According to SCAN, Au replacing Ni (Au_{Ni}) (16-fold site) in C15b HfNi₅ (1-in-20 replacement) (remark: doubtful) has a density of states within about 0.4 eV of the Fermi level of 0.892 states/eV per atom. At the optB88-vdW level, La₂Ir₂I in P6₃/mmc shows a density of states within about 0.4 eV of the Fermi level of 0.612 states/eV per atom. At the DFT-PBE level, a freestanding sheet of HfTaSe₄ (remark: doubtful) shows a density of states within about 0.4 eV of the Fermi level of 0.392 states/eV per atom. At the DFT (LDA) level, Sb replacing Sn (Sb_{Sn}) in SnCdSeTe in R3m (1-in-7 replacement) shows a density of states within about 0.4 eV of the Fermi level of 0.214 states/eV per atom. At the DFT-PBEsol level, a neutral Ag monovacancy (V_{Ag}) in Li₃Ag in Fm3̄m (supercell size: 32 atoms) shows a density of states within about 0.4 eV of the Fermi level of 0.369 states/eV per atom. At the DFT-PBEsol level, a neutral Hf monovacancy (V_{Hf}) in HfZr₂CN₂ in P3m1 (supercell size: 24 atoms) shows a density of states within about 0.4 eV of the Fermi level of 0.186 states/eV per atom. At the DFT-PBE level, hexagonal Mg₂Ni shows a density of states within about 0.4 eV of the Fermi level of 0.517 states/eV per atom. According to DFT-PBE, cesium cobalt trichloride (CsCoCl₃) in P6₃/mmc (remark: doubtful) has a density of states within about 0.4 eV of the Fermi level of 0.546 states/eV per atom and a spin polarisation near the Fermi level of -94.63 %. According to DFT-PBE, pyrite-type platinum diantimonide has a density of states within about 0.4 eV of the Fermi level of 0.200 states/eV per atom. According to PW91, Cl replacing C (Cl_{C}) (next to 6 Mo) in ordered W₀.₂₅Mo₀.₇₅C in P6₃/mmc (1-in-16 replacement) has a density of states within about 0.4 eV of the Fermi level of 0.317 states/eV per atom. At the DFT-r2SCAN level, MoNiP in P6̄2m shows a density of states within about 0.4 eV of the Fermi level of 0.641 states/eV per atom. According to DFT-PBEsol, P substituting for O in Bi2O2Te in I4/mmm (5.56% P) (remark: doubtful) has a density of states within about 0.4 eV of the Fermi level of 0.129 states/eV per atom. At the DFT-PBE level, Zr₃RuW₂Si₃ in Amm2 shows a density of states within about 0.4 eV of the Fermi level of 0.589 states/eV per atom, a spin polarisation near the Fermi level of 0.11 % and a largest spin moment on one atom of 0.128 μB. At the DFT-r2SCAN level, a neutral Cu interstitial defect (Cuᵢ) in TaSi₃C₂Ge₂ in Pm (supercell size: 32 atoms) shows a density of states within about 0.4 eV of the Fermi level of 0.216 states/eV per atom. According to DFT-PBE, a neutral Co monovacancy (V_{Co}) (site 1 of 2) in Co₃NiSi₈ in I4/mmm (supercell size: 24 atoms) has a density of states within about 0.4 eV of the Fermi level of 0.278 states/eV per atom. At the AM05 level, a neutral As interstitial in lautite (CuAsS) in Pnma (24-atom cell) shows a density of states within about 0.4 eV of the Fermi level of 0.154 states/eV per atom.